{"compound": "TiSiC2", "space_group": "R3m, no. 160", "system": "uniaxial strain ∥ [11-20]: -0.8%", "method": "GLLB-SC", "remark": "doubtful", "directionally averaged hole effective mass (harmonic mean) [m_e]": 1.317}
{"compound": "Mg2PI", "space_group": "R3m, no. 160", "method": "PBE+D3(BJ)", "remark": "doubtful", "directionally averaged hole effective mass (harmonic mean) [m_e]": 0.446}